DFT results

When the VLi₂O₂F (110) surface (space group #12) (7.9 Å slab) is calculated with DFT-r2SCAN, the average nearest-neighbor distance is 1.910 angstrom, the film thickness (nucleus to nucleus) is 7.340 angstrom and the shortest interatomic distance d_min is 1.791 angstrom.

When the Cr₂MoGe₆ (001) surface (space group #21) (6.7 Å slab) is calculated with DFT-PBE (remark: doubtful), the average nearest-neighbor distance is 2.546 angstrom, the film thickness (nucleus to nucleus) is 4.757 angstrom and the shortest interatomic distance d_min is 2.423 angstrom.

When a film with its surfaces parallel to the (111) planes of NiSi₂ (~9 Å thick, outermost Si replaced by V) is calculated with DFT-PBEsol, the average nearest-neighbor distance is 2.305 angstrom, the z_max − z_min of the atomic positions is 7.720 angstrom and the substituent–host NN distance in the slab is 2.347 angstrom.

We ran DFT-PBEsol on the WZrC₂ (11-20) surface (space group #187) (6.1 Å slab) and found that its average nearest-neighbor distance is 2.079 angstrom, its film thickness (nucleus to nucleus) is 4.819 angstrom and its shortest interatomic distance d_min is 1.974 angstrom.

When the CoW₂B₂ (100) surface (space group #71) (7.9 Å slab) is calculated with DFT-PBEsol, the average nearest-neighbor distance is 2.054 angstrom, the film thickness (nucleus to nucleus) is 6.322 angstrom and the shortest interatomic distance d_min is 1.639 angstrom.

We ran DFT-PBEsol on the Ga₄InP₅ (11-20) surface (space group #160) (3.9 Å slab) and found that its average nearest-neighbor distance is 2.307 angstrom, its film thickness (nucleus to nucleus) is 2.750 angstrom and its shortest interatomic distance d_min is 2.281 angstrom.

We ran DFT-r2SCAN on the (001) surface of InCl (space group Cmcm) (11.3 Å film) and found that its average nearest-neighbor distance is 2.799 angstrom, its film thickness (nucleus to nucleus) is 8.611 angstrom and its shortest interatomic distance d_min is 2.704 angstrom.

We ran DFT-PBE on the (100) surface of Sr4Bi2O (space group I4/mmm) (7.6 Å film) and found that its average nearest-neighbor distance is 2.899 angstrom, its film thickness (nucleus to nucleus) is 5.428 angstrom and its shortest interatomic distance d_min is 2.463 angstrom.

We ran r²SCAN+rVV10 on a free-standing 2D crystal of Ti₂CTe₂ (space group #139) (3-layer slab) and found that its average nearest-neighbor distance is 2.377 angstrom, its z_max − z_min of the atomic positions is 17.13 angstrom and its avg. interlayer spacing is 6.616 angstrom.

When the Hg₂CdTe₃ (010) surface (space group #44) (13.8 Å slab) is calculated with DFT-PBEsol, the average nearest-neighbor distance is 2.780 angstrom, the film thickness (nucleus to nucleus) is 11.95 angstrom and the shortest interatomic distance d_min is 2.766 angstrom.

When the (100) surface of Ca4Bi2O (space group I4/mmm) (7.1 Å film) is calculated with DFT-r2SCAN, the average nearest-neighbor distance is 2.708 angstrom, the film thickness (nucleus to nucleus) is 5.084 angstrom and the shortest interatomic distance d_min is 2.304 angstrom.

We ran DFT (LDA) on the Zn₂CaSb₂ (11-20) surface (space group #164) (6.6 Å slab) and found that its average nearest-neighbor distance is 2.712 angstrom, its film thickness (nucleus to nucleus) is 4.796 angstrom and its shortest interatomic distance d_min is 2.606 angstrom.

When a sheet of Cr3PtSe8 is calculated with DFT-PBE, the average nearest-neighbor distance is 2.503 angstrom, the z_max − z_min of the atomic positions is 2.986 angstrom, the cell parameter a is 6.995 angstrom, the average distance d_avg from Cr to the 6 nearest atoms is 2.501 angstrom and the average distance d_avg from Pt to the 6 nearest atoms is 2.528 angstrom.

When a (11-20) film of Rh (about 8 Å thick, with Co for the outermost Rh) is calculated with DFT-PBE, the average nearest-neighbor distance is 2.495 angstrom, the z_max − z_min of the atomic positions is 6.321 angstrom and the substituent–host NN distance in the slab is 2.494 angstrom.

We ran DFT-PBE on the CrB-type YGe (010) surface (space group #63) (5.4 Å slab) and found that its average nearest-neighbor distance is 2.888 angstrom, its film thickness (nucleus to nucleus) is 2.778 angstrom and its shortest interatomic distance d_min is 2.831 angstrom.

When the (100) surface of GaAl4As5 (space group Imm2) (8.1 Å film) is calculated with DFT-PBE, the average nearest-neighbor distance is 2.459 angstrom, the film thickness (nucleus to nucleus) is 6.592 angstrom and the shortest interatomic distance d_min is 2.445 angstrom.

When the In₃PAsSb (010) surface (space group #8) (6.5 Å slab) is calculated with DFT-r2SCAN, the average nearest-neighbor distance is 2.612 angstrom, the film thickness (nucleus to nucleus) is 5.142 angstrom and the shortest interatomic distance d_min is 2.521 angstrom.

We ran DFT-PBE on the (110) surface of Sc2CN (space group P4/mmm) (4.6 Å film) and found that its average nearest-neighbor distance is 2.209 angstrom, its film thickness (nucleus to nucleus) is 2.379 angstrom and its shortest interatomic distance d_min is 2.131 angstrom.

When the AsSbSTe₂ (010) surface (space group #12) (4.0 Å slab) is calculated with DFT-PBE, the average nearest-neighbor distance is 2.501 angstrom, the film thickness (nucleus to nucleus) is 3.825 angstrom and the shortest interatomic distance d_min is 2.329 angstrom.

When the AlIn₃P₄ (11-20) surface (space group #156) (4.1 Å slab) is calculated with DFT-PBEsol, the average nearest-neighbor distance is 2.415 angstrom, the film thickness (nucleus to nucleus) is 2.595 angstrom and the shortest interatomic distance d_min is 2.305 angstrom.

When the InAgAsI (11-20) surface (space group #160) (4.3 Å slab) is calculated with DFT (LDA), the average nearest-neighbor distance is 2.544 angstrom, the film thickness (nucleus to nucleus) is 2.985 angstrom and the shortest interatomic distance d_min is 2.462 angstrom.

When a free-standing 2D crystal of LaNdTe₆ (space group #38) (1-layer-thick film) is calculated with PBE+D3(BJ), the average nearest-neighbor distance is 3.154 angstrom, the z_max − z_min of the atomic positions is 9.320 angstrom and the cell parameter a is 4.371 angstrom.

We ran DFT-PBEsol on the 2H-AlCuO₂ (11-20) surface (space group #194) (4.3 Å slab) and found that its average nearest-neighbor distance is 1.808 angstrom, its film thickness (nucleus to nucleus) is 2.928 angstrom and its shortest interatomic distance d_min is 1.766 angstrom.

When a film with its surfaces parallel to the (010) planes of Au₂RbCsSe₂ (~11 Å thick, indexed on the ordered crystal's axes, outermost Rb replaced by K) is calculated with DFT-PBE, the average nearest-neighbor distance is 2.800 angstrom, the z_max − z_min of the atomic positions is 7.328 angstrom and the substituent–host NN distance in the slab is 3.222 angstrom.

We ran DFT-PBE on the YGdSb₂ (11-20) surface (space group #166) (4.4 Å slab) and found that its average nearest-neighbor distance is 2.984 angstrom, its film thickness (nucleus to nucleus) is 2.582 angstrom and its shortest interatomic distance d_min is 2.977 angstrom.

We ran PBE+D3(BJ) on a free-standing 2D crystal of MoW₂S₃Se₃ (space group #8) (2-layer slab) and found that its average nearest-neighbor distance is 2.445 angstrom, its z_max − z_min of the atomic positions is 9.708 angstrom and its avg. interlayer spacing is 6.267 angstrom.

We ran rev-vdW-DF2 on a free-standing 2D crystal of TlF-I (4-layer slab) and found that its average nearest-neighbor distance is 2.471 angstrom.

We ran DFT-PBE on the orthorhombic NiGe (100) surface (space group #62) (13.5 Å slab) and found that its average nearest-neighbor distance is 2.367 angstrom, its film thickness (nucleus to nucleus) is 12.72 angstrom and its shortest interatomic distance d_min is 2.330 angstrom.

We ran DFT-PBE on the Al₂GaAsSb₂ (11-20) surface (space group #156) (6.4 Å slab) and found that its average nearest-neighbor distance is 2.578 angstrom, its film thickness (nucleus to nucleus) is 4.976 angstrom and its shortest interatomic distance d_min is 2.450 angstrom.

We ran DFT-PBE on the MgKSb (100) surface (space group #129) (14.5 Å slab) and found that its average nearest-neighbor distance is 3.108 angstrom, its film thickness (nucleus to nucleus) is 12.22 angstrom and its shortest interatomic distance d_min is 2.780 angstrom.

When the MnP-type PdSi (100) surface (space group #62) (8.4 Å slab) is calculated with DFT-PBE, the average nearest-neighbor distance is 2.432 angstrom, the film thickness (nucleus to nucleus) is 7.407 angstrom and the shortest interatomic distance d_min is 2.390 angstrom.

When the MoTaN₂ (10-10) surface (space group #164) (7.5 Å slab) is calculated with DFT-PBEsol, the average nearest-neighbor distance is 2.122 angstrom, the film thickness (nucleus to nucleus) is 6.228 angstrom and the shortest interatomic distance d_min is 2.089 angstrom.